Within N12, the (11-20) RbLaSe2 surface (R-3m, no. 166) (t_film = 17.6 Å) is found to have an electron affinity of 2.01 eV.